Computed values

formula	space group	case	method	result
Ti2NbMoAl12	Pmmm	-1.5% biaxial strain in the (100) plane	DFT-PBEsol	longest Ti bond length in the first coordination shell 2.837 Å; strain along the (100) plane normal 0.972 %
ScTaO4	P-4m2	at 3 GPa	DFT (r2SCAN)	volume per atom 10.4 Å3/atom